Calculated properties

r2SCAN+rVV10 with PBEsol's Born charges and ε∞ run on perovskite cell of 8 SrTiO3 units with co-substitution of 4 Sr by Nd and 4 Ti by Al, one quasi-random cell, stress-free, space group Cc, pseudocubic axes a ≤ b ≤ c, single domain at 0 K and fixed strain (remark: this method missed its lab check; omits the quantum motion that keeps real SrTiO3 non-polar) finished: isotropic average of the static dielectric tensor = 41.3, zero-frequency relative permittivity along a = 41.6, static κ along the b axis = 41.1, total (ionic + electronic) dielectric constant in the c direction = 41.1
HSE06 run on GaP, Zn substituting for Ga next to Zn substituting for Ga, charge -1, spin 1/2, about C2v symmetry, nucleus: P with 3 Ga at 2.34 to 2.36 Å and 1 Zn at 2.39 Å, 3.82 Å from the atom with the most spin, mean of 2 alike (remark: probably depends on the cell's size; the isotropic part lacks core polarization) finished: ³¹P A-tensor principal component of least magnitude = 17.1 MHz, ³¹P hyperfine parameter Ayy (principal value of intermediate magnitude) = 18.4 MHz, largest-magnitude principal value of the ³¹P hyperfine tensor = 131 MHz
r2SCAN-D4//ωB97X-D3(BJ) run on the gas-phase ligand exchange BHBr2 + AlH3 → BH2Br + AlH2Br (remark: not checked against measurements) finished: enthalpy change from reactants to products at 298 K = -83.9 kJ mol⁻¹
DD-PBE0 on HSE06 geometries run on 4H-SiC in P63mc, Cl on C's site next to Ga on Si's site, 4H polytype, charge +1, spin 1/2, on the hexagonal site of C and the hexagonal site of Si, about Cs symmetry, nucleus: Cl with 3 Si at 2.22 to 2.47 Å and 1 Ga at 2.36 Å, part of the defect, 2.47 Å from the atom with the most spin (remark: the sign means little, as η is near 1) finished: quadrupolar coupling constant CQ of chlorine-35 = 13.1 MHz
HSE06 run on low quartz (SiO2), C substituting for O next to F substituting for O, net spin 0 μB at charge +1 and 1 μB at charge 0 (remark: such energies were too low in their lab check) finished: vertical emission energy for recombination of a conduction band electron with the defect in charge state +1 = 5.08 eV, vertical absorption energy for exciting an electron from the defect at charge 0 to the conduction band = 7.42 eV, classical (Franck-Condon) emission energy for radiative hole capture at charge 0 = 0.40 eV, vertical absorption energy for exciting a valence band electron to the defect at charge +1 = 2.74 eV
r2SCAN on HSE06 geometries run on monoclinic HfO2 in P21/c, no. 14, Nb substituting for Hf next to Si substituting for Hf, charge 0, spin 1/2, about C1 symmetry, nucleus: O with 1 Nb at 2.01 Å and 2 Hf at 2.15 to 2.18 Å, 2.01 Å from the atom with the most spin finished: oxygen-17 quadrupole coupling constant (QCC) = -1.08 MHz, Voronoi spin population of the atom = 0.019 electrons
r²SCAN run on amorphous In-Ga-Zn oxide (In:Ga:Zn = 3:1:1), O atom (bonded to 1 In and 2 Ga; 3.45 Å from the defect) at an O vacancy (charge +2; the missing O was bonded to 2 In, 1 Ga and 1 Zn; nearest metals Zn at 2.3 Å, In at 2.5 Å, In at 2.7 Å, Ga at 2.9 Å and In at 3.1 Å) (remark: not checked against measurements; a learned potential made the glass; without the cell's charged background, about 0.2 eV higher per unit of positive charge; with the core hole its sign may differ) finished: O 1s binding energy shift without final-state effects, relative to the O average in the defect-free film = 0.26 eV, O 1s BE shift (initial state only, same atom, defective minus pristine) = 0.24 eV
LAK on r2SCAN geometries run on amorphous oxide with a metal composition of In:Ga:Zn = 2:3:1, O atom (of a hydroxyl; neighbours Ga at 1.87 Å (which has 4 O), In at 2.26 Å (5 O), In at 2.45 Å (5 O); H at 1.032 Å; 1.03 Å from the defect) at interstitial H (charge -1; as a hydroxyl; nearest metals Ga at 2.3 Å, Ga at 2.4 Å, In at 2.7 Å, In at 2.8 Å and In at 3.0 Å) (remark: such values missed their lab check; a learned potential made the glass; metals trap two of the electrons, and in HSE06 such forms are almost never as stable as charge +1; includes a lasting rearrangement of the glass) finished: ¹⁷O quadrupolar coupling constant C_Q = 3.80 MHz, EFG asymmetry parameter η = 0.74